{"formula": "L12 AuNi3", "xc": "r2SCAN", "volume [Å³ per atom]": 12.3}
{"formula": "Rb4AlGa3Si2Ge2", "sg": "Imm2, #44", "case": "uniaxial [001] strain of +1.6%", "xc": "PBEsol", "volume [Å³ per atom]": 29.6}
{"formula": "InNbCu4", "sg": "F-43m", "xc": "optB88-vdW", "remark": "doubtful: a missing or small moment may come from starting with too little spin, or none", "volume [Å³ per atom]": 14.4}
{"formula": "PdSn", "sg": "P6_3/mmc, #194", "xc": "HISS", "remark": "without LO-TO splitting", "highest zone-center phonon frequency [cm⁻¹]": 222}
{"formula": "FrICl2", "sg": "R-3m", "xc": "r2SCAN", "lattice constant a [Å]": 6.451, "lattice constant c [Å]": 12.52, "density [g/cm³]": 4.648, "mean distance to the nearest neighbour [Å]": 2.845, "mean distance from Fr to its 8 nearest neighbours [Å]": 3.740}
{"formula": "MnFeGa2", "sg": "P4/mmm, #123", "xc": "PBEsol+DMFT", "calculated band gap [eV]": 0.00}
{"formula": "SrCa2PbTe4", "sg": "P2/m, #10", "xc": "HSE06", "calculated band gap [eV]": 2.70}
{"formula": "MgZr2Al", "sg": "I4/mmm, #139", "xc": "HISS+SOC", "density of states within about 0.2 eV of the Fermi level [states/eV per atom]": 0.725, "mean Fermi velocity [10⁵ m/s]": 4.178}